crystal	symmetry	method	heat of formation [eV per atom]	experiment
SrIn2	Imma	r2SCAN	-0.60	-
Ga2S5Si	Imm2	r2SCAN	-0.76	-
MoZn9	R-3m	PBEsol	0.00	-
potassium tetrafluoroargentate	I4/mcm	r2SCAN	-1.93	-
spinel ZnFe2O4	Fd-3m	r2SCAN+U	-1.71	formation enthalpy -1171 kJ/mol (cubic)
Tl2PtCl6	Fm-3m	r2SCAN+rVV10	-1.04	-
NiAs-type zirconium monotelluride	P6_3/mmc	r2SCAN+rVV10	-0.99	-
CdInMg	P4mm	r2SCAN	-0.06	-
Li7Si2	P-3m1	r2SCAN	-0.24	-
CaY3	Pm-3m	r2SCAN	0.14	-
Al2Ga2Sr	I4/mmm	r2SCAN+rVV10	-0.44	-
AuBiNa2	Cmcm	r2SCAN	-0.45	-
Al5FeZr	P4/mmm	r2SCAN	-0.39	-
KInBr2	P4/mmm	r2SCAN+rVV10	-1.33	-
Be2Te5Zn3	C2	HSE06	-0.56	-
double perovskite BiLaO6Sr2	-	r2SCAN	-2.59	-
I4NaSb	C2/m	rev-vdW-DF2	-0.63	-
tin(II) tungstate	Cc	r2SCAN	-2.02	SnWO4 (phase not stated): formation enthalpy -1163 kJ/mol (298 K)
beryllium difluoride	Cc	r2SCAN+rVV10	-3.50	BeF2 (phase not stated): formation enthalpy -1011.7 kJ/mol (298 K)
BaPbLuTaO6	R3	r2SCAN	-3.04	-
AgO2Tl	R-3m	r2SCAN+rVV10	-0.58	-
LuO6RbSn2	C2/m	r2SCAN	-2.34	-
Ge5H2I2	P-3m1	r2SCAN+D4	-0.04	-
Sr2Bi2IBr	P4/nmm	rev-vdW-DF2	-1.32	-
Ca2RhH6	P4mm	r2SCAN	-0.58	-
LaBeSi	P63/mmc	PBE	-0.56	-
Ra2SmTaO6	Fm-3m	r2SCAN	-3.36	-
cubic stannous telluride	-	r2SCAN	-0.27	formation enthalpy -61.1 kJ/mol (cubic)
LiMgPt2Sb2	I-42d	r2SCAN	-0.72	-
O6Ra2TaTl	Fm-3m	r2SCAN	-2.61	-
IPZr	Pmmn	r2SCAN+D4	-1.14	-
hafnyl fluoride	R-3m	r2SCAN	-3.84	-